DFT results

film of rhombohedral Bi2Te3(0001) on tetragonal WO3(001)
functional: r2SCAN+rVV10
interfacial dipole energy: -1.38 eV

rutile TiO2 in P42/mnm
functional: r2SCAN0
formation energy per atom: -3.38 eV atom⁻¹
lab value: formation enthalpy = -218 kcal/mol (rutile, 298 K)

baddeleyite-type niobium oxynitride, Nb_i defect
functional: r2SCAN with HSE06 band edges
remark: further charges may be stable
(5+/4+) CTL above the VBM: 1.18 eV
(5+/4+) CTL below the CBM: 1.58 eV
(4+/3+) CTL above the VBM: 1.42 eV
(4+/3+) CTL below the CBM: 1.34 eV
(3+/2+) CTL above the VBM: 1.93 eV
(3+/2+) CTL below the CBM: 0.84 eV

Wadsley–Roth Nb9O21(PO4) in #82, O_i defect, defect formation energy minimized over growth conditions
functional: r2SCAN with HSE06 band edges
remark: By its imaginary polar vibration the perfect crystal would distort at 0 K, and these numbers are for the undistorted form
formation energy for EF in the middle of the band gap: 2.26 eV

Cu2AuGaSe4 in #121, 197Au Mössbauer effect
functional: r²SCAN
quadrupole splitting ΔEQ of Au: 0.43 mm/s
Vzz(Au): 4.07 ×10²¹ V/m²
asymmetry parameter η of the Au EFG tensor: 0.00

HgBeSe2 in #122
functional: r²SCAN
Vzz(Hg): 11.3 ×10²¹ V/m²
asymmetry parameter η of the Hg EFG tensor: 0.00
Hg quadrupolar coupling magnitude: 106 MHz
Hg NQR frequency ν_NQR (highest line): 52.9 MHz

Sr7Hf(BO3)6 in R-3, Ni on Hf's site
functional: r2SCAN with HSE06 band edges
remark: further charges may be stable
(3-/4-) CTL below the CBM: 0.12 eV

LaSeS in P4/nmm
functional: r²SCAN
visible light transmission (VLT) through a 10 nm film: 75 %

AgPd(SO4)2 in #12, evaluated at temperature T = 300 K
functional: r²SCAN
lattice thermal conductivity along the a axis: 1.3 W/(m K)
lattice thermal conductivity κl in the b direction: 3.0 W/(m K)
c-axis phonon thermal conductivity kph: 1.1 W/(m K)

CdAl4P4Se in #160
functional: r²SCAN
Se c-axis RMS displacement at 298 K: 0.088 Å
square root of the mean-square displacement (MSD) of Se along an axis normal to c at 298 K: 0.120 Å

Sm3Ru2Ge2 in #57
functional: r²SCAN
E_hull: 7 meV atom⁻¹

ZnBeSe2 in I-42d
functional: r²SCAN
effective mass of the hole polaron: 0.76 mₑ

Hf3Fe8Ga in R3m
functional: r2SCAN + spin-orbit coupling
μ_orb of Ga (spins ∥ c): -0.003 μ_B
mL(Ga) with spins along the a direction: -0.002 μ_B

CaY12Co6 in #204
functional: r²SCAN
mean spins by Hirshfeld partitioning (Co): 0.83 μB

CrMnNi14 in P4/mmm
functional: r2SCAN + spin-orbit coupling
magnetic anisotropy constant K: -0.51 MJ/m³
magnetocrystalline energy: -0.035 meV per magnetic atom

Ti3CoN in #63
functional: r2SCAN + spin-orbit coupling
magnetic anisotropy constant K: 0.020 MJ/m³
magnetocrystalline energy: 0.0080 meV per magnetic atom